First-principles data

Within HSE06+SOC, holes in N2O4 (P-1) is found to have an absolute Seebeck coefficient S(T = 300 K) at doping level N = 1e+18 cm⁻³ of 691 uV/K, an absolute Seebeck coefficient S(T = 300 K) at doping level N = 1e+19 cm⁻³ of 493 uV/K, an absolute Seebeck coefficient S(T = 300 K) at doping level N = 1e+20 cm⁻³ of 297 uV/K and an absolute Seebeck coefficient S(T = 300 K) at doping level N = 1e+21 cm⁻³ of 113 uV/K.